Computed values

* B2 CoAl (Pm-3m), +2% biaxial strain in the (111) plane: PBEsol atomic volume 12 Å3/atom
* TiMo2RuN4 (P-3m1): rev-vdW-DF2 atomic volume 10 Å3/atom
* AuAlS2 (P2/c), +2.25% uniaxial strain along [001], other dimensions held: HSE06 mean distance to the closest neighbouring atom 2.349 Å, distance from sulfur to the closest atom in its first coordination shell 2.339 Å, maximum distance from S to its first-shell neighbors 2.492 Å
* rhombohedral BaAuZn₂ (No. 166): PBEsol ΔHf -0.4 eV/atom